AlZn2Rh4Ti (space group P4/mmm, #123) was studied in DFT (r2SCAN), where its E_form equals -0.87 eV/atom.
A random alloy of Ge0.244Sn0.756 (space group Fd-3m) was studied in DFT (r2SCAN), where its E_form equals 0.04 eV/atom.
Within r²SCAN+U, VCaO3 (space group P-1, #2) is found to have an E_form of -2.94 eV/atom.
Sn2CaAs2 (space group R-3m, #166) was studied in r²SCAN+rVV10, where its E_form equals -0.63 eV/atom.
A substitutionally disordered alloy of Nb1.75Bi0.25O5 (space group C2/c, #15) was studied in DFT (r2SCAN), where its E_form equals -2.62 eV/atom.
Within DFT (r2SCAN), Cu6BaAs2 (space group P4/mmm, #123) is found to have an E_form of -0.33 eV/atom.
A substitutionally disordered alloy of MgGe0.375Si0.625As2 (space group I-42d, #122) was studied in DFT (r2SCAN), where its E_form equals -0.40 eV/atom.
A random alloy of Nb2Al0.25Ga0.75C (space group P63/mmc) was studied in DFT (r2SCAN), where its E_form equals -0.60 eV/atom.
Within DFT (r2SCAN), a substitutionally disordered alloy of Sr2Mg0.75Ca0.25WO6 (space group I4/m, #87) (remark: The cell didn't keep the structure that is given, since the atoms of one kind of site moved 0.30 Å together, so its values are those of a distorted form) is found to have an E_form of -3.02 eV/atom.
Within r²SCAN+rVV10, ZnRh2Ba2 (space group R-3m, #166) is found to have an E_form of -0.29 eV/atom.
Within DFT (r2SCAN), a substitutionally disordered alloy of Sc0.125Y0.875VO4 (space group I41/amd, #141) is found to have an E_form of -3.27 eV/atom.
SnPb3Te4 (space group P4/mmm, #123) was studied in r²SCAN+rVV10, where its E_form equals -0.43 eV/atom.
Within r²SCAN+rVV10, Au2TeSe (space group Cm, #8) is found to have an E_form of -0.08 eV/atom.
Within DFT (r2SCAN), V8BaO21 (space group P-1, #2) is found to have an E_form of -2.58 eV/atom.
Within r²SCAN+U, TiLuO3 perovskite is found to have an E_form of -3.56 eV/atom.
Within DFT (r2SCAN), M'-TaGdO4 is found to have an E_form of -3.51 eV/atom.
Within r²SCAN+rVV10, a substitutionally disordered alloy of Pb0.625Fe0.375S (space group Fm-3m, #225) (remark: The cell didn't keep the structure that is given, since its atoms moved up to 1.3 Å from their sites and it was strained by 6%, so its values are those of a distorted form) is found to have an E_form of -0.48 eV/atom.
Within DFT (r2SCAN), BiO2 (space group C2/c, #15) is found to have an E_form of -1.10 eV/atom.
Within DFT (r2SCAN), a substitutionally disordered alloy of LaCu0.875Al0.125O3 (space group R-3c, #167) is found to have an E_form of -2.43 eV/atom.
Within DFT (r2SCAN), a substitutionally disordered alloy of Ti2.25Zr0.75Si (space group P42/n, #86) is found to have an E_form of -0.51 eV/atom.
In experiments on Ge3N4 (phase not stated), the formation enthalpy is -0.099 eV/atom (298 K). α-Ge3N4 was studied in DFT (r2SCAN), where its E_form equals -0.16 eV/atom.
A random alloy of Gd0.25Y0.75NbO4 (space group C2/c) was studied in DFT (r2SCAN), where its E_form equals -3.45 eV/atom.
Within DFT (r2SCAN), AgNiS2O8 (space group P-1, #2) is found to have an E_form of -1.22 eV/atom.
CaSb2F12 (space group C2, #5) was studied in r²SCAN+rVV10, where its E_form equals -2.87 eV/atom.
VAgP2S6 (space group P2/c, #13) was studied in r²SCAN+rVV10, where its E_form equals -0.53 eV/atom.
A substitutionally disordered alloy of Cu2CdGeTe0.4Se3.6 (space group I-42m, #121) was studied in r²SCAN+rVV10, where its E_form equals -0.38 eV/atom.
Within DFT (r2SCAN), a substitutionally disordered alloy of Zn1.5Mg0.5PN3 (space group Cmc21, #36) is found to have an E_form of -0.69 eV/atom.
Ta3LaO9 (space group Pnma, #62) was studied in DFT (r2SCAN), where its E_form equals -3.31 eV/atom.
Within DFT (r2SCAN), Pd2Ta (space group Immm, #71) is found to have an E_form of -0.46 eV/atom.
Ca3Ga2P4 (space group C2/c) was studied in DFT (r2SCAN), where its E_form equals -1.05 eV/atom.
A substitutionally disordered alloy of YTi0.25Mn0.75O3 (space group Pnma, #62) was studied in r²SCAN+U, where its E_form equals -3.22 eV/atom.
Within DFT (r2SCAN), a substitutionally disordered alloy of Sc0.754In0.246N (space group Fm-3m, #225) is found to have an E_form of -1.60 eV/atom.